Simulation summary

We ran r2SCAN on the (112) surface of BaLa4Si3 (space group I4/mcm) and found that its work function is 2.33 eV.
We ran r2SCAN+rVV10 on the Fe2VGa(331) surface (space group Fm-3m) and found that its work function is 4.35 eV.
When the Pd8Ge(100) surface (space group I4/mmm) is calculated with r2SCAN, the work function is 4.87 eV.
We ran r2SCAN+rVV10 on the (001) surface of epsilon-Cu3Sn (space group Pmmn) and found that its work function is 4.62 eV.
We ran r2SCAN on the Ca2IrSi3(20-21) surface (space group P6/mmm) and found that its work function is 3.89 eV.
When the Zr2TaC2Sb2(0001) surface (space group R-3m) is calculated with r2SCAN, the work function is 4.76 eV.
When the Ti2CoBeAl2(111) surface (space group Cmcm) is calculated with r2SCAN, the work function is 4.24 eV.
We ran r2SCAN on the (0001) surface of Mg2VB5 (space group R-3m) and found that its work function is 4.30 eV.
We ran r2SCAN on the YFe3Si2(21-30) surface (space group P6/mmm) and found that its work function is 3.59 eV.
We ran r2SCAN+rVV10 on the Rb2Cl(0001) surface (space group P-3m1) and found that its work function is 2.77 eV.
We ran r2SCAN on the LiPt2Al(001) surface (space group P4/mmm) and found that its work function is 3.59 eV.
We ran r2SCAN on the VW(131) surface (space group Cmmm) and found that its work function is 4.88 eV.